Computed values

interstitial O at the asymmetric 35.4° grain boundary (1 -4 1)/(-11 -4 5) (Σ27) in bcc W, site ranked 29 of 88 from the most stable by a learned potential, 0.78 solute atoms per nm² by PBEsol (remark: not checked against measurements; the solute changed the boundary's structure) => segregation energy vs. lowest-energy bulk site in W (E$_{seg}$ < 0: bound) -2.33 eV